Calculated properties

La3Rh3CdPb2 (Amm2) by DFT-r2SCAN -> ΔE$_f$ -0.71 eV per atom